With DD-r2SCAN, we obtain for the Y vacancy in cubic Y2O3 (Ia-3, no. 206) (6-fold O-coordinated Y site, mean distance 2.28 Å, total magnetic moment 1 μB for q = -2 and 0 μB for q = -3) (remark: one charge is never the lowest (negative U); the host also self-traps holes; such values missed their lab check) a FWHM at 0 K of the luminescence from hole capture by a centre of charge -3 of 0.51 eV. With optB88-vdW//rev-vdW-DF2, we obtain for the reaction IrF6* → IrF5* + F* on Ir(111) precovered with 7.8 O per nm² (1.03 nm² cell) (remark: the same calculation in rev-vdW-DF2 missed its lab check on clean surfaces' barriers) an energy barrier for the surface reaction from the adsorbed initial state of 1.13 eV, an ETS − E(gas-phase reactant) of -0.58 eV and a transition-state energy relative to that on the clean surface, both referenced to the gas phase of 1.76 eV.